DFT results

Q: What does HSE06 hybrid DFT give for Li on Hf's site in monoclinic HfO2 (space group P21/c) (charge -2, spin 1/2, about C1 symmetry, nucleus: Hf with 7 O at 2.03 to 2.22 Å, 2.14 Å from the atom with the most spin) (remark: this charge is never the stable one; the isotropic part lacks core polarization)?
A: The ¹⁷⁷Hf HFC principal value A_ii (lowest in magnitude) is -20.3 MHz, the ¹⁷⁷Hf principal hyperfine coupling constant (middle by magnitude) is -20.8 MHz and the principal component of A(¹⁷⁷Hf) with the largest absolute value is -23.2 MHz.